Calculated properties

At the r2SCAN+D3(BJ) level, trigonal Cd3 S4 Se2 Zn3 (P3m1, no. 156) (remark: doubtful: it includes the strain energy of another functional's geometry) shows a formation enthalpy of -0.86 eV/atom.
According to GW (G0W0 from PBE), half-Heusler TiCoSb (F-43m) (+0.8% biaxial strain in the (001) plane) has a calculated VBM–CBM gap of 1.40 eV.
According to DFT-PBEsol, Nb3In (P4/mmm) has an intrinsic resistivity at 300 K of 25.5 uOhm cm.
In the lab, unstrained Zn2SiO4 (willemite, R-3) shows a static permittivity of 6.6 (ceramic, at microwave frequency). According to DFT-PBEsol, zinc orthosilicate-III (Pnma, no. 62) (+1% biaxial strain in the (010) plane, other dimensions held) has an ε(0) of 6.9.
According to PET-OMat-S (machine-learned potential), tetragonal Ga1 Sc1 Zr1 (I4mm, no. 107) has a bulk modulus B_0 of 79 GPa.
According to DFT (LDA), monoclinic Se2 Sn7 Te5 (C2/m, no. 12) has a V/N of 29.1 A^3/atom.
According to PET-OMat-S (machine-learned potential), rhombohedral Mg1 Se2 Zn1 (R3m, no. 160) has a second-order elastic constant C44 of 17.01 GPa, a VRH Poisson's ratio of 0.318, a longitudinal wave velocity of the polycrystalline aggregate of 4.337 km s⁻¹, a polycrystalline transverse sound velocity of 2.241 km s⁻¹ and an elastic Debye temperature θ_D of 254.5 K.
At the DFT-PBEsol level, monoclinic As1 In4 N1 P2 (Cm, no. 8) shows a bulk modulus B_0 of 73 GPa.
At the DFT-PBEsol level, hexagonal Al1 Zr3 (P63/mmc, no. 194) shows a formation enthalpy of -0.30 eV/atom.
According to WC, cubic dipotassium telluride (K2Te) (Fm-3m, no. 225) (+3% uniaxial strain along [001]) has a calculated smallest direct gap of 2.315 eV.
At the DFT (r2SCAN) level, monoclinic Cs2 F6 Li1 Rb3 (C2, no. 5) shows a V/N of 22.6 A^3/atom.
At the DFT (r2SCAN) level, trigonal Mg1 O6 Zn5 (P31m, no. 157) shows a V/N of 11.9 A^3/atom.
According to PET-OMat-S (machine-learned potential), hexagonal Co1 Sc3 (P63/mmc, no. 194) (remark: without LO-TO splitting) has a highest-frequency Γ mode without LO–TO splitting of 256 cm^-1.
At the hybrid DFT (HSE06) level, tetragonal Al1 B1 W4 (I422, no. 97) shows a calculated VBM–CBM gap of 0.00 eV.
According to DFT-PBEsol, rhombohedral barium lead oxide (BaPbO3) (R-3, no. 148) has an ε(0) of 15.4.
At the vdW-DF-cx level, orthorhombic Ru2 Y2 Zn1 (Immm, no. 71) (remark: doubtful: it includes the strain energy of another functional's geometry) shows a formation enthalpy of -0.31 eV/atom.
At the Hartree-Fock level, monoclinic O8 Sn1 Sr2 Ti2 (C2/m, no. 12) (remark: doubtful: the cell is unstable against strain in DFT) shows a bulk modulus B_0 of 138 GPa.
At the hybrid DFT (HSE06) level, rhombohedral In1 S2 Sc1 (R-3m, no. 166) (-1.5% biaxial strain in the (0001) plane, other dimensions held) shows a calculated VBM–CBM gap of 0.75 eV.
At the PET-OMat-S+D3(BJ) (machine-learned potential) level, YScN2 (Pmmn) (-0.75% biaxial strain in the (001) plane) shows an energy difference ΔE with respect to the unstrained lattice of 1.831 meV/atom and a half-trace of the in-plane stress tensor (compression negative) of -3.089 GPa.
According to DFT (r2SCAN), tetragonal Al1 Be1 Ga1 Te4 (I-4, no. 82) (+1.6% biaxial strain in the (001) plane) (remark: without LO-TO splitting) has a highest-frequency Γ mode without LO–TO splitting of 433 cm^-1.
According to MACE-MPA-0 (machine-learned potential), rhombohedral P4 S1 Sc4 Zn1 (R3m, no. 160) has a V/N of 25.3 A^3/atom.
According to r2SCAN+rVV10, rhombohedral La1 Ni1 Si2 (R-3m, no. 166) has a basal-plane ρλ of 14.92 10⁻¹⁶ Ω m² and a c-axis resistivity scaling figure of merit (ρ_0λ) of 18.62 10⁻¹⁶ Ω m².
At the DFT (LDA) level, rhombohedral Cd1 Pb2 S4 Sn1 (R-3m, no. 166) shows a lowest zone-center optical phonon frequency (negative if imaginary) of 44.37 cm^-1.
At the DFT (r2SCAN) level, SrSe4 (C2/c) shows a V/N of 27.4 A^3/atom.
According to r2SCAN+rVV10, trigonal Mo1 Se2 Ta1 Te2 (P3m1, no. 156) (-1.6% biaxial strain in the (0001) plane) has a N(E) within ~0.2 eV of E_F of 0.477 states/eV per atom, an energy difference ΔE with respect to the unstrained lattice of 7.400 meV/atom and a half-trace of the in-plane stress tensor (compression negative) of -3.092 GPa.
According to DFT (r2SCAN), tetragonal Ge1 Li2 Mo1 N4 (I-4, no. 82) has a lowest zone-center optical phonon frequency (negative if imaginary) of 244.1 cm^-1.
At the DFT (r2SCAN) level, trigonal C4 Si3 Ti1 (P3m1, no. 156) (at 7.5 GPa) shows a V/N of 10.6 A^3/atom.
At the DFT-PBEsol level, tetragonal H1 Li1 Pt1 (P4/mmm, no. 123) shows a bulk modulus B_0 of 111 GPa.
According to DFT-PBEsol, tetragonal O8 Sb2 Sc1 Y1 (I-4m2, no. 119) has an effective mass of electrons of 0.38 m₀.
At the DFT (LDA) level, tetragonal Ga2 Mg1 Sc1 (P4/mmm, no. 123) shows a calculated VBM–CBM gap of 0.00 eV.
According to HSE12, Mg4Rh2SnGe (P-6m2) has a calculated VBM–CBM gap of 0.00 eV.
According to r2SCAN+D3(BJ), orthorhombic Br2 Cl2 In3 O4 Sc1 (Fmm2, no. 42) has a maximum phonon frequency at Γ (simulation cell) of 625.6 cm^-1 and a mixing enthalpy with respect to Pmm2 Sc2O2ClBr and Pmm2 In2O2ClBr of 19.57 meV/atom.